crystal  space group  functional  ΔHf [eV atom⁻¹]
ordered RbCl0.6Br0.4  Immm, no. 71  DFT (PBEsol)  -1.93
YInGaP3  C2/m, no. 12  PET-OMat-S (machine-learned potential)  -0.41